Calculated properties

Crystal, Case, Method, Remark, Result
bilayer of GaSe-type Ga2SeTe (Te-Ga-Ga-Se from the bottom) on SnSe2 in AbC BccB stacking, "registry given bottom first, anions in caps, strained to a shared lattice constant a", r2SCAN+rVV10, "not checked against measurements; rough, as the gap is nearly or fully closed", energy relative to AbC AbbA stacking 1.66 meV per unit cell; interlayer distance between facing atomic planes 3.355 angstrom; electrostatic potential of the top vacuum region relative to the bottom one -120.0 mV; in-plane rigid-layer mode frequency 13.7 1/cm; LB mode frequency (rigid-layer approximation) 24.4 1/cm; Δn_e transferred from the lower to the upper layer -6.77 ×10¹² cm⁻²
a-In-Zn-O (cation ratio In:Zn = 1:5), "O atom (bonded to 3 Zn; 1.62 Å from the defect) at interstitial H (charge -1; as a hydroxyl; nearest metals Zn at 2.5 Å, Zn at 2.5 Å, Zn at 2.5 Å, Zn at 2.6 Å and Zn at 3.1 Å)", HSE06 on r2SCAN geometries, "such values missed their lab check; a learned potential made the glass; it may ionize in a larger cell; metals trap two of the electrons, and in HSE06 such forms are almost never as stable as charge +1; the sign means little, as η is near 1", ¹⁷O quadrupolar coupling constant C_Q -3.27 MHz